DFT results

Compound; Theory; Heat of formation [eV atom⁻¹]
Gd-211 (BaCuGd2O5); B3LYP; -2.9